Simulation summary

HSE06 hybrid DFT predicts that an O vacancy near the interface of HfO2/SiO2 on the (001) surface of Si (interface 3 (2nd SiO2/HfO2) + 0.9 Å into a-HfO2, site bonded to 2 Hf plus 1 Si) (remark: one site in one model; shallow levels aren't counted; includes a wider rearrangement of the stack; its rebonding leaves an atom further out short of a bond; a lower structure may be missing) has a stable charge state at the Si VBM of 2 e and a thermodynamically stable charge state for EF at the Si CBM of 0.00 e. HISS gives near-interface S_Si in the SiO2/Si(001) system (d_int = 4.0 Å (in Si, from interface #1)) (remark: one site in one model; shallow levels aren't counted) a stable charge state at the Si VBM of 2 e and a thermodynamically stable charge state for EF at the Si CBM of 0.00 e.